DFT results

With rev-vdW-DF2, we obtain for a neutral Ge-on-Mg antisite defect (site 2 of 2) in monoclinic Mg2GeSiN4 [No. 7] (relative to the pure elements, supercell of 32 atoms) (remark: doubtful: it includes the strain energy of another functional's geometry) a defect formation enthalpy ΔH_f of 4.20 eV.

With r²SCAN, we obtain for a neutral Hf vacancy in tetragonal Hf2Ge [No. 140] (supercell of 24 atoms, under hafnium-rich conditions) (remark: doubtful: it includes the strain energy of another functional's geometry) a defect formation enthalpy ΔH_f of 4.31 eV.

Calculations on a neutral Ge-on-Sn antisite defect in monoclinic SnGeO4 [No. 14] (relative to the pure elements, supercell of 24 atoms) with TPSS (remark: doubtful: it includes the strain energy of another functional's geometry) yield a defect formation enthalpy ΔH_f of 1.19 eV.

With PBEsol, we obtain for a neutral O interstitial in monoclinic InGaAl2O6 [No. 8] (relative to the pure elements, supercell of 30 atoms) a defect formation enthalpy ΔH_f of 1.86 eV.

With MACE-MPA-0 (machine-learned potential), we obtain for a neutral As vacancy (site 6 of 6) in monoclinic In2Ga3AlAs6 [No. 8] (relative to the pure elements, supercell of 36 atoms) a defect formation enthalpy ΔH_f of 3.43 eV.

Calculations on a neutral O vacancy in calcite-type GaBO3 [R-3c] (40-atom cell, from the pure elements) with PBE (remark: doubtful: it includes the strain energy of another functional's geometry) yield a defect formation enthalpy ΔH_f of 5.54 eV.

Calculations on a neutral Si vacancy (site 4 of 5) in W4GeSi7 [Amm2] (36-atom cell, from the pure elements) with PET-MAD-S 1.6 (machine-learned potential) yield a defect formation enthalpy ΔH_f of 1.68 eV.

Calculations on neutral H in an interstitial position in triclinic SnGe4STe4 [No. 1] (relative to the pure elements, supercell of 30 atoms) with r²SCAN (remark: doubtful: it includes the strain energy of another functional's geometry) yield a defect formation enthalpy ΔH_f of 1.24 eV.

Calculations on a neutral Ge vacancy in cubic Si4Ge3C [No. 215] (relative to the pure elements, supercell of 32 atoms) with LDA (remark: doubtful: it includes the strain energy of another functional's geometry) yield a defect formation enthalpy ΔH_f of 2.34 eV.

Calculations on a neutral Ga vacancy (site 1 of 5) in trigonal Ga5AlAs6 [No. 156] (relative to the pure elements, supercell of 48 atoms) with PET-OMat-S+D3(BJ) (machine-learned potential) yield a defect formation enthalpy ΔH_f of 2.87 eV.

With r2SCAN+D3(BJ), we obtain for a neutral In-on-S antisite defect in trigonal In4Se3S [No. 156] (relative to the pure elements, supercell of 32 atoms) (remark: doubtful) a defect formation enthalpy ΔH_f of 3.30 eV.

Calculations on a neutral O vacancy (site 2 of 3) in theta-Al2O3 [C2/m] (30-atom cell, O-rich) with SevenNet-0 (machine-learned potential) yield a defect formation enthalpy ΔH_f of 7.11 eV.

Calculations on a neutral Al vacancy (next to 3 P and 1 Sb) in Al3PAsSb [P3m1] (24-atom cell, from the pure elements) with PET-OMat-S (machine-learned potential) yield a defect formation enthalpy ΔH_f of 3.44 eV.

With PBEsol, we obtain for a neutral Sr vacancy in cubic SrTiO3 [Pm-3m] (40-atom cell, from the pure elements) a defect formation enthalpy ΔH_f of 8.75 eV.

Calculations on a neutral Mg vacancy (site 2 of 3) in monoclinic Mg5ZnO6 [No. 10] (relative to the pure elements, supercell of 24 atoms) with rSCAN (remark: doubtful: it includes the strain energy of another functional's geometry) yield a defect formation enthalpy ΔH_f of 9.09 eV.

Calculations on neutral Li in an interstitial position in rhombohedral SrMgSe2 [No. 166] (28-atom supercell under -1.5% (0001) biaxial strain ({111} of the parent cubic lattice), pure-element chemical potentials) with PBE (remark: doubtful: it includes the strain energy of another functional's geometry) yield a defect formation enthalpy ΔH_f of 1.02 eV.

With PET-OMat-S (machine-learned potential), we obtain for a neutral Ag vacancy in AgAl [P-6m2] (36-atom cell, Al-rich) a defect formation enthalpy ΔH_f of 0.38 eV.

Calculations on neutral H in an interstitial position in MgCu2-type LuAl2 (supercell of 24 atoms, under aluminum-rich conditions) with r²SCAN yield a defect formation enthalpy ΔH_f of 0.14 eV.

With r2SCAN+rVV10, we obtain for a neutral Te vacancy (next to 3 Bi and 3 Ge) in GeBi2Te4 [R3m] (28-atom cell, from the pure elements) a defect formation enthalpy ΔH_f of 1.92 eV.

With SevenNet-l3i5 (machine-learned potential), we obtain for a neutral O vacancy (site 2 of 4) in SnSiO4 [P21] (24-atom cell, from the pure elements) a defect formation enthalpy ΔH_f of 3.68 eV.

With r²SCAN, we obtain for neutral H in an interstitial position in rhombohedral TiW2B6 [No. 166] (relative to the pure elements, supercell of 36 atoms) a defect formation enthalpy ΔH_f of 2.46 eV.

Calculations on a neutral In vacancy in luzonite-type InGa3As4 (relative to the pure elements, supercell of 32 atoms) with PBEsol (remark: doubtful) yield a defect formation enthalpy ΔH_f of 3.09 eV.

With rev-vdW-DF2, we obtain for a neutral Te vacancy (next to 6 Ge) in trigonal Ge2SbGaTe5 [No. 156] (relative to the pure elements, supercell of 36 atoms) a defect formation enthalpy ΔH_f of 1.35 eV.

Calculations on a neutral Ni vacancy in MoPt2-type VNi2 (supercell of 27 atoms, under nickel-rich conditions) with r²SCAN yield a defect formation enthalpy ΔH_f of 2.12 eV.

Calculations on a neutral O vacancy (site 1 of 6) in monoclinic Be5ZnO6 [No. 8] (relative to the pure elements, supercell of 36 atoms) with PBEsol+D3 (remark: doubtful: it includes the strain energy of another functional's geometry) yield a defect formation enthalpy ΔH_f of 7.91 eV.

With SevenNet-l3i5 (machine-learned potential), we obtain for a neutral Zr vacancy in rhombohedral HfZrN2I2 [No. 160] (relative to the pure elements, supercell of 24 atoms) (remark: doubtful: it includes the strain energy of another functional's geometry) a defect formation enthalpy ΔH_f of 7.71 eV.

Calculations on a neutral Ga vacancy in GaAs (supercell of 32 atoms, under arsenic-rich conditions) with r²SCAN (remark: doubtful: it includes the strain energy of another functional's geometry) yield a defect formation enthalpy ΔH_f of 3.18 eV.

Calculations on neutral O in an interstitial position in TiN (supercell of 32 atoms, under titanium-rich conditions) with SevenNet-0 (machine-learned potential) yield a defect formation enthalpy ΔH_f of 1.13 eV.

With PET-OMat-S (machine-learned potential), we obtain for a neutral Hg vacancy in wurtzite HgTe (supercell of 36 atoms, under mercury-rich conditions) a defect formation enthalpy ΔH_f of 1.22 eV.

With LDA, we obtain for a neutral Si vacancy (next to 4 C) in orthorhombic Si4C3Ge [No. 38] (relative to the pure elements, supercell of 48 atoms) (remark: doubtful: it includes the strain energy of another functional's geometry) a defect formation enthalpy ΔH_f of 3.66 eV.

With PW91, we obtain for a neutral As vacancy in cubic Li3As [No. 225] (supercell of 64 atoms, under lithium-rich conditions) (remark: doubtful: it includes the strain energy of another functional's geometry) a defect formation enthalpy ΔH_f of 1.25 eV.

Calculations on a neutral Sn-on-In antisite defect in cubic KInSn [No. 216] (relative to the pure elements, supercell of 24 atoms) with PET-OMat-S (machine-learned potential) yield a defect formation enthalpy ΔH_f of -0.13 eV.